First-principles data

Within transition-state theory on r2SCAN+rVV10, the reaction O-H* + Ga(tBu)3 → O-Ga(tBu)2* + isobutane (first ligand exchange) on β-Ga2O3(010), hydroxylated, terminal OH 5.8 nm⁻², bridging OH 5.8 nm⁻² (1.37 nm² supercell) (remark: this method missed its lab check on barriers; a lower path may exist) is found to have a log10 k (s⁻¹) for barrier crossing from the adsorbed state, 100 °C of 1.3, a log10 k (s⁻¹) for barrier crossing from the adsorbed state, 200 °C of 3.8, a log10 k (s⁻¹) for barrier crossing from the adsorbed state, 300 °C of 5.4 and a log10 k (s⁻¹) for barrier crossing from the adsorbed state, 400 °C of 6.6.
Within r2SCAN+rVV10, a top Ti atom (originally bonded to 5 O) carrying 2 OiPr (the surface has 2 H on its O atoms) on (110) face of rutile TiO2 without adsorbates (1.15 nm² supercell) (remark: a state may be metastable; sensitive to the slab's thickness) is found to have a Bader partial charge on the titanium atom of 2.29 e, a total net charge on the ligands (Bader) of -1.16 e, a Δz(Ti), outward positive of 1.23 Å, a minimum Ti-surface bond length of 1.84 Å and a number of bonds anchoring the titanium atom to the surface that remain of 3.
Within rev-vdW-DF2//r2SCAN+rVV10, the ligand transfer F* + Al(C2H5)3 → C2H5* + AlF(C2H5)2, which hands C2H5 to a top Al atom (originally bonded to 2 O and 2 F) on amorphous Al2O3 with 7.2 F/nm² (1.11 nm² supercell) (remark: not checked against measurements; one patch of a glass that a learned potential made; the surface is metastable, as it has a lower form) is found to have an E(most strongly bound state found) − E(separated reactants) of -1.98 eV and a reaction energy from the strongest-bound state located to the separated products of 1.65 eV.
Within r2SCAN-D4/SMD//B3LYP-D4, the aqueous reaction H5FO9Si6 (SMILES F[Si]12O[SiH]3O[SiH]4O[SiH](O3)O[SiH](O[SiH](O4)O1)O2) + H2O → H7FO10Si6 (SMILES O[SiH]1O[SiH]2O[SiH](O1)O[SiH]1O[SiH](O2)O[Si](O)(F)O1) (undissociated molecules at 1 mol/L in pure water, no explicit solvent) (remark: checked against only a few measurements) is found to have a Gibbs free energy change for the reaction at 25 °C of 3.6 kJ/mol.
N on O's site with added H near the interface of amorphous SiO2 on amorphous InGaZnO4 (1.3 Å into the amorphous InGaZnO4 from interface 1) was studied in r2SCAN (remark: one site in one model; includes a wider rearrangement of the stack; an unsure charge correction; the passivant doesn't stay bonded at the defect; not checked against measurements), where its H dissociation energy to interstitial H 6.0 Å into a-InGaZnO4, E_F at the VBM of a-InGaZnO4 equals 0.23 eV and its E_B, positive when bound, relative to interstitial H 6.0 Å deep in amorphous InGaZnO4, E_F at the centre of the amorphous InGaZnO4 gap equals 0.23 eV.
A Cl atom (bonded to Al of the surface; one of 2 alike) of intact adsorbed Si2Cl6 on bare Al(111) (coverage 0.91 per nm²) was studied in PBEsol ΔSCF on r2SCAN+rVV10 geometries (remark: not checked against measurements; partly dissociated, with a bond stretched by over 18%; at best metastable, as a reacted form is lower), where its Cl 2p3/2 BE shift (after adding the work function of the surface without adsorbates, reference: Cl attached to Si in Si2Cl6 vapor) equals -3.54 eV.
Within optB86b-vdW on r2SCAN geometries, Ir on Ru's site in RuSi [Pm-3m] (remark: not checked against measurements) is found to have a solution energy of Ir relative to bulk Ir and bulk Ru of 0.48 eV.
Within r2SCAN+rVV10, the band of the antisymmetric N-H stretch of weakly hydrogen-bonded NH2 bonded to Si (6 modes per cell) at the reacting site before the step N-H* + HfBr4 → N-HfBr3* + HBr on β-Si3N4(0001) with 6.0 NH2 and 6.0 NH per nm² (1.5 nm² cell) (remark: not checked against measurements) is found to have a surface-normal component of the infrared intensity per cell of 22 km/mol.
A Zn atom (bonded to 4 O; 3.36 Å from the defect) at interstitial H (charge -1; as H on metal; nearest metals Zn at 1.8 Å, In at 2.0 Å, Zn at 2.6 Å, Ga at 2.8 Å and Ga at 2.9 Å) in amorphous oxide with a metal composition of In:Ga:Zn = 1:3:2 was studied in HSE06 on r2SCAN geometries (remark: such values missed their lab check; a learned potential made the glass; usually not the lowest form at this charge), where its C_Q(⁶⁷Zn) equals 51.0 MHz.
Within PBEsol, the band of the symmetric C-H stretch of CH3 bonded to Si (the higher in wavenumber of 2 such; 2 modes per cell) at the reacting site after the step SiMe3Cl → SiMe3* + Cl* on (-111)-oriented monoclinic HfO2 with a bare surface (1.3 nm² surface cell) (remark: not checked against measurements; the product may have lower forms; rough, from few k-points) is found to have a per-cell infrared absorption intensity summed over x and y in the surface plane of 18 km/mol.
Within rev-vdW-DF2, the band of the bend of CH bonded to two C and two Mo (mixed with the bend of CH bonded to two C and Mo; C-C stretch of CH bonded to two C and two Mo; the 6th highest in wavenumber of 7 such; 2 modes per cell) at the reacting site after the step RuCp2 → Ru(C5H5)* + C5H5* on uncovered (110) face of molybdenum (1.1 nm² surface cell) (remark: not checked against measurements; the product may have lower forms) is found to have a surface-normal component of the infrared intensity per cell of 0.1 km/mol.
Within RPBE on r2SCAN geometries, Li_{Mo} in MoC [P-6m2, No. 187] (remark: not checked against measurements) is found to have a solution energy of Li relative to bulk Li and bulk Mo of 3.56 eV.
Ti on Hf's site next to a vacancy of Hf in HfSiO4 [I41/amd] (charge -1, spin 1/2, about C1 symmetry, nucleus: O with 1 Si at 1.69 Å and 1 Hf at 2.36 Å, with the most spin) was studied in PBEsol on HSE06 geometries (remark: this charge is never the stable one), where its isotropic ¹⁷O hyperfine constant A_iso equals -20.5 MHz, its anisotropic ¹⁷O hyperfine coupling constant b (A∥ = a + 2b) equals -90.2 MHz, its electric quadrupole interaction constant eQV_zz/h of O-17 equals -9.25 MHz and its integrated spin magnetization in the atom's Voronoi volume equals 0.615 electrons.
Within TASK, interstitial H near the interface of amorphous SiO2 on β-Ga2O3(010) (0.6 Å into the amorphous SiO2 from interface 2, bonded to 1 O at charge +1, bonded to 1 Ga at charge -1) (remark: one site in one model; the same calculation in HSE06 missed its lab check) is found to have an ε(+1/-1) above the β-Ga2O3 valence band maximum of 3.22 eV.
Within r2SCAN, a Zn atom (bonded to 4 O; 3.34 Å from the defect) at an O vacancy with two H 3.4 and 5.8 Å away (charge +2; as one H on metal and a hydroxyl; the missing O was bonded to 2 Ga and 1 Zn; the metals nearest to the vacant site are Ga at 1.7 Å, Ga at 2.0 Å, Zn at 2.2 Å, Ga at 3.3 Å and Zn at 3.4 Å) in amorphous Ga-Zn oxide (Ga:Zn = 2:1) (remark: such values missed their lab check; a learned potential made the glass; includes a lasting rearrangement of the glass) is found to have a C_Q(⁶⁷Zn) of -13.8 MHz and an electric-field-gradient (EFG) asymmetry η of 0.40.
Within r2SCAN, an O atom (bonded to 2 Ga and 2 Zn; 3.63 Å from the defect) at interstitial H (charge -1; as H on metal; nearest metals Zn at 1.7 Å, Zn at 1.7 Å, Ga at 2.6 Å, Ga at 3.0 Å and Zn at 3.4 Å) in Ga-Zn-O in the amorphous phase (Ga:Zn at. ratio 1:1) (remark: not checked against measurements; a learned potential made the glass; the structure isn't a minimum in HSE06; usually not the lowest form at this charge; without the cell's charged background, about 0.2 eV higher per unit of positive charge; with the core hole its sign may differ) is found to have an O 1s BE shift (initial state only) vs. mean O BE of the defect-free film of 0.46 eV and an O 1s binding energy shift in the initial-state approximation, relative to the same atom without the defect of -0.08 eV.
Within HSE06 ΔSCF on r2SCAN geometries, an O atom (of a hydroxyl; neighbours Zn at 2.08 Å (which has 4 O), In at 2.17 Å (6 O), Zn at 2.21 Å (6 O); H at 0.972 Å; 0.97 Å from the defect) at interstitial H (charge +1; as a hydroxyl; nearest metals Zn at 2.5 Å, In at 2.6 Å, Zn at 2.7 Å, Ga at 2.9 Å and Zn at 2.9 Å) in amorphous In-Ga-Zn oxide (In:Ga:Zn = 2:1:1) (remark: a learned potential made the glass; includes a lasting rearrangement of the glass; without the cell's charged background, about 0.2 eV higher per unit of positive charge) is found to have a core-electron binding energy shift ΔCEBE of O 1s from the O mean in the defect-free film of 1.83 eV.
SiH2Cl2 adsorbed on Ni-terminated δ-Ni2Si(100) (axes b < a < c) precovered with 22.9 Ni per nm² (supercell area of 1.05 nm²) was studied in rev-vdW-DF2 (remark: an adsorbed state may be short-lived; it may split as it lands), where its d_min(Cl–Ni), adsorbate Cl to surface Ni equals 2.32 Å, its Cl–Si bond length in the adsorbate equals 2.09 Å and its Si–H bond length in the adsorbate equals 1.48 Å.
Hg on Ti's site in tetragonal SrTiO3 [I4/mcm] (net spin 0 μB at charge +2 and 1 μB at charge +1) was studied in HISS (remark: one charge is never the lowest (negative U); depends on the cell's size; may include a distortion of the host itself), where its mass-weighted displacement ΔQ between charge states +2 and +1 equals 1.82 amu^½ Å and its largest atomic displacement between the +2 and +1 charge states equals 0.15 Å.
Sn_{C} in 3C-SiC [F-43m, No. 216] (defect charge +2, spin magnetic moment 2 μ_B) was studied in r2SCAN + T-matrix (remark: not checked against measurements; the defect's scattering is probably a little low; a charged defect's resonance can depend on the cell's size; leaves out scattering by the defect's spin or reorientation; rough, as its electronic state depends on the k-points), where its lowest-lying phonon scattering resonance frequency, phase-shift derived, sharp or broad equals 3.3 THz.
Within r2SCAN, Ge_{Ga}–P_{N} in alpha-GaN (charge state +1, Cs symmetry) is found to have a d(P–Ge) at the defect of 2.173 Å and a total spin moment m_spin of 0 μ_B.
Within r2SCAN, an O atom (bonded to 3 In; 3.00 Å from the defect) at an O vacancy (charge +2; the missing O was bonded to 2 In and 1 Zn; nearest metals In at 2.3 Å, Zn at 2.4 Å, In at 2.6 Å, Zn at 2.9 Å and In at 3.1 Å) in amorphous oxide with a metal composition of In:Ga:Zn = 4:1:1 (remark: such values missed their lab check; a learned potential made the glass) is found to have a ¹⁷O quadrupole coupling constant (C_Q) of 6.34 MHz and an electric-field-gradient (EFG) asymmetry η of 0.20.
Within r2SCAN with HSE06 band edges, interstitial Cu in rutile GeO2 [P42/mnm] (in the growth that favours it most, with chemical potentials relative to the elements of 0 eV for Cu) (remark: a lower state may be missing; an unsure finite-size correction; not checked against measurements) is found to have a defect formation energy at the valence band maximum (q = +3) of -1.21 eV.
Within HSE06+D3(BJ)//r2SCAN+rVV10, a 4-atom Sb cluster on monolayer MoSe2 (lowest form found, unreacted with the surface) (remark: the same calculation in r2SCAN+rVV10 missed its lab check) is found to have an energy released per atom when isolated adatoms aggregate into the cluster (positive if exothermic) of 2.08 eV, an average energy per atom needed to remove all atoms of the cluster from the surface to vacuum as free atoms of 2.58 eV and a fragmentation energy into adsorbed clusters of 2 and 2 atoms of 3.23 eV.